DFT results

crystal; space group; system; lab value; method; calculated direct band gap [eV]
CASN (CaAlSiN3); P21, no. 4; (100) slab, 9.8-Å-thick slab; bulk CaAlSiN3 (orthorhombic, Cmc21): band gap 4.91 eV; LDA; 2.661
CdHg4SSe4 (010) surface; Imm2, no. 44; 4.3-Å-thick slab; -; HSE06; 1.948
NaBGeO4; I-4; (100) surface, 7.2 Å film; -; LAK; 3.579
Ba2Cu2Se5Th; C2/m, no. 12; -; -; MS-B86bl; 1.118